DFT results

We ran DFT-HSE06 on monoclinic Zn2Si2AsP3 [C2] and found that its magnetic moment is 0.00 Bohr magnetons per atom.

We ran DFT-r2SCAN on the (100) face of monoclinic Y2Si2O7 (yttrium disilicate) [P2_1/c] and found that its surface formation energy is 1.13 J/m^2.

We ran DFT-r2SCAN on the (331) monoclinic V3W4Mo4 surface [C2/m] and found that its surface formation energy is 3.47 J/m^2.

We ran DFT-PBEsol on YZrGa [I4/mmm] and found that its calculated density is 6.03 g cm⁻³, its formation energy with respect to competing phases is 16 meV/atom and its N(E_F) is 1.06 per eV per atom.

We ran DFT-r2SCAN on YAu6Si2 [P4/mmm] and found that its magnetic moment is 0.00 Bohr magnetons per atom.

When the (110) orthorhombic Hg3InI4 surface [Cmcm] is calculated with r²SCAN+rVV10, the surface formation energy is 0.24 J/m^2.

When the (100) tetragonal Hf2TiSi2 surface [P4/mbm] is calculated with DFT-PBEsol, the surface formation energy is 2.39 J/m^2.

When hexagonal Sb2Te [P-3m1] is calculated with r²SCAN+rVV10, the magnetic moment is 0.00 Bohr magnetons per atom.

We ran DFT-HSE06 on monoclinic Bi3InS6 [P2_1/m] and found that its calculated band gap is 1.74 eV.

When NiBi (P63/mmc) is measured, the formation enthalpy is -1.85 kcal/mol, or -0.0401 eV/atom (298 K). We ran DFT-r2SCAN on NiAs-type nickel bismuthide [P6_3/mmc] and found that its ΔH_f is 0.03 eV/atom.

When orthorhombic LiNiVO4 (lithium nickel vanadate) [Imma] is calculated with r²SCAN+U, the volume is 9.8 Å³/atom.

We ran r²SCAN+rVV10 on the (21-31) hexagonal BaAl5 surface [P6/mmm] and found that its surface formation energy is 0.92 J/m^2.

When tetragonal NdGa6 [P4/nbm] is calculated with r²SCAN+rVV10, the ΔH_f is -0.40 eV/atom.

We ran DFT-r2SCAN on the (001) tetragonal AgCu2TaS4 surface [P-42m] and found that its surface formation energy is 0.40 J/m^2.

When a neutral vacancy on the Mn sublattice (VMn) in tetragonal MnPt5As [P4/mmm] is calculated with DFT-r2SCAN, the change in net magnetic moment per vacancy is -4.98 μB.

When tetragonal Mo2FeB2 (molybdenum iron boride) [P4/mbm] is calculated with DFT-r2SCAN, the magnetic moment is 0.00 Bohr magnetons per atom.